First-principles data

Within HSE06 on r2SCAN geometries, AlN (P63mc) at a doping level of 3.0×10²¹ cm⁻³ (6.25% substitution of Al by Sn) (periodic neutral impurities, r2SCAN lattice of the undoped host, spin-orbit coupling neglected) (remark: not checked against measurements) is found to have a calculated average minority-spin in-gap impurity band energy relative to the VBM of 5.51 eV, a calculated lower edge of the spin-down (minority) in-gap impurity band relative to E_V of 4.68 eV, a calculated top of the minority-spin in-gap impurity band relative to the VBM of 5.90 eV, an occupied fraction of the minority-spin impurity band in the gap of 0.0 %, a Sn site-projected character of the minority-spin impurity band (IB) within the bandgap of 31 % and a contribution of the atoms neighboring Sn to the minority-spin in-gap impurity band of 50 %.

Within TASK on r2SCAN geometries, 4H-SiC (P63mc) with Al on 0.781% of the C sites (3.8×10²⁰ cm⁻³) (periodic array of neutral dopants, site beside 4 Si (quasi-cubic), at the undoped r2SCAN lattice, site symmetry 3m, no spin-orbit coupling) (remark: not checked against measurements; another form is close in energy, and other methods may prefer it) is found to have a calculated average minority-spin in-gap impurity band energy relative to the VBM of 1.30 eV, a calculated lower edge of the spin-down (minority) in-gap impurity band relative to E_V of 1.07 eV, a calculated top of the minority-spin in-gap impurity band relative to the VBM of 1.62 eV, an occupied fraction of the minority-spin impurity band in the gap of 67 %, an Al site-projected character of the minority-spin impurity band (IB) within the bandgap of 20 % and a contribution of the atoms neighboring Al to the minority-spin in-gap impurity band of 31 %.